First-principles data

When NiAs-type PtSn (at 2 GPa) is calculated with DFT (PBEsol), the mean density of states in a window of roughly ±0.2 eV centred on E_F is 0.359 states/eV per atom, the average electron speed at the Fermi level is 9.797 10⁵ m/s, the Voigt–Reuss–Hill shear modulus is 48.33 GPa, the Young's modulus E in the Hill approximation is 131.6 GPa, the elastic stiffness coefficient c11 is 196.2 GPa and the elastic stiffness coefficient c12 is 148.6 GPa.
We ran DFT-LDA on NiAs-type SnCu in P63/mmc and found that its mean density of states in a window of roughly ±0.2 eV centred on E_F is 0.456 states/eV per atom.
When cubic cadmium selenide in Fm-3m is calculated with rSCAN (remark: doubtful), the mean density of states in a window of roughly ±0.2 eV centred on E_F is 0.066 states/eV per atom.
We ran revPBE on gamma-ZrH in P42/mmc (+2.25% shear strain between [001] and [100]) and found that its mean density of states in a window of roughly ±0.2 eV centred on E_F is 0.542 states/eV per atom, its average electron speed at the Fermi level is 3.070 10⁵ m/s, its strain energy is 1.046 meV atom⁻¹ and its σ_shear is 1.102 GPa.
When B2 MgAg in Pm-3m (on the lattice of MgHg) is calculated with DFT (PBEsol), the mean density of states in a window of roughly ±0.2 eV centred on E_F is 0.302 states/eV per atom and the average electron speed at the Fermi level is 12.40 10⁵ m/s.
We ran DFT (PBEsol) on L12 TiPd3 in Pm-3m (on the lattice of TiZn3) (remark: doubtful) and found that its mean density of states in a window of roughly ±0.2 eV centred on E_F is 0.320 states/eV per atom.
When trigonal Ti2TaC3 in P-3m1 is calculated with PBE+SOC, the mean density of states in a window of roughly ±0.2 eV centred on E_F is 0.258 states/eV per atom.
We ran DFT (PBEsol) on MoCu in P4/nmm and found that its mean density of states in a window of roughly ±0.2 eV centred on E_F is 0.588 states/eV per atom and its average electron speed at the Fermi level is 4.027 10⁵ m/s.
We ran DFT (PBEsol) on cubic Li2RhAl in F-43m and found that its mean density of states in a window of roughly ±0.2 eV centred on E_F is 0.328 states/eV per atom, its average electron speed at the Fermi level is 7.862 10⁵ m/s, its Voigt–Reuss–Hill shear modulus is 40.27 GPa, its Young's modulus E in the Hill approximation is 104.9 GPa, its elastic stiffness coefficient c11 is 117.2 GPa and its elastic stiffness coefficient c12 is 73.83 GPa.
We ran r2SCAN meta-GGA on rock-salt zirconium carbide and found that its mean density of states in a window of roughly ±0.2 eV centred on E_F is 0.133 states/eV per atom.
When CdIn in Fd-3m is calculated with DFT (PBEsol), the mean density of states in a window of roughly ±0.2 eV centred on E_F is 0.398 states/eV per atom, the average electron speed at the Fermi level is 11.71 10⁵ m/s, the elastic stiffness coefficient c11 is 40.78 GPa, the elastic stiffness coefficient c12 is 51.28 GPa and the elastic stiffness coefficient c44 is 5.36 GPa.
When β-brass (CuZn) in Pm-3m is calculated with WC, the mean density of states in a window of roughly ±0.2 eV centred on E_F is 0.240 states/eV per atom and the average electron speed at the Fermi level is 13.71 10⁵ m/s.
We ran PBE+SOC on tetragonal Hf2Ge in I4/mcm and found that its mean density of states in a window of roughly ±0.2 eV centred on E_F is 0.400 states/eV per atom.
When rock-salt LaP in Fm-3m (at 2 GPa) is calculated with DFT (PBEsol) (remark: doubtful), the mean density of states in a window of roughly ±0.2 eV centred on E_F is 0.124 states/eV per atom.
We ran r2SCAN meta-GGA on SrCd4 in I4/mmm and found that its mean density of states in a window of roughly ±0.2 eV centred on E_F is 0.521 states/eV per atom.
We ran DFT (PBEsol) on hexagonal LiGaAl in P63/mmc and found that its mean density of states in a window of roughly ±0.2 eV centred on E_F is 0.309 states/eV per atom, its directionally averaged bare plasma frequency is 7.134 eV, its ω_p (basal plane) is 5.418 eV, its intraband plasma frequency ω_p (E ∥ c) is 9.694 eV, its orientation-averaged ρλ product is 10.11 10⁻¹⁶ Ω m² and its basal-plane ρλ is 14.61 10⁻¹⁶ Ω m².
We ran DFT-LDA on hexagonal hafnium monosulfide in P-6m2 (on the lattice of TiS) and found that its mean density of states in a window of roughly ±0.2 eV centred on E_F is 0.096 states/eV per atom.
When cubic TaW3 in Pm-3m is calculated with AM05, the mean density of states in a window of roughly ±0.2 eV centred on E_F is 1.355 states/eV per atom and the average electron speed at the Fermi level is 3.683 10⁵ m/s.
We ran WC on cubic lanthanum hexaboride in Pm-3m (-2.4% biaxial strain in the (001) plane, other dimensions held) and found that its mean density of states in a window of roughly ±0.2 eV centred on E_F is 0.122 states/eV per atom.
We ran DFT (PBEsol) on NbTiMo2 in Cmmm (on the lattice of NbWMo2) and found that its mean density of states in a window of roughly ±0.2 eV centred on E_F is 1.087 states/eV per atom, its average electron speed at the Fermi level is 3.882 10⁵ m/s, its directionally averaged bare plasma frequency is 6.743 eV and its orientation-averaged ρλ product is 6.163 10⁻¹⁶ Ω m².
We ran DFT (PBE) on L12 HfRh3 and found that its mean density of states in a window of roughly ±0.2 eV centred on E_F is 0.923 states/eV per atom and its average electron speed at the Fermi level is 4.144 10⁵ m/s.
When WNbCSi in P3m1 is calculated with DFT (PBE), the mean density of states in a window of roughly ±0.2 eV centred on E_F is 0.685 states/eV per atom and the average electron speed at the Fermi level is 2.857 10⁵ m/s.
When tetragonal yttrium disilicide in I4/mmm is calculated with DFT (PBEsol), the mean density of states in a window of roughly ±0.2 eV centred on E_F is 0.387 states/eV per atom, the average electron speed at the Fermi level is 7.329 10⁵ m/s, the directionally averaged bare plasma frequency is 5.492 eV, the ω_p (basal plane) is 5.503 eV, the intraband plasma frequency ω_p (E ∥ c) is 5.469 eV and the orientation-averaged ρλ product is 13.96 10⁻¹⁶ Ω m².
When hexagonal titanium monoselenide in P-6m2 is calculated with DFT (PBE) (remark: doubtful), the mean density of states in a window of roughly ±0.2 eV centred on E_F is 0.236 states/eV per atom.